When Mn occupying the Al sublattice at the Σ9 (221)[1-10] symmetric tilt boundary of CsCl-structured RuAl (solute coverage 1.25 atoms/nm²) is calculated with LDA (remark: the solute's site lies off the boundary plane), the moment on the Mn solute atom is 2.62 μB.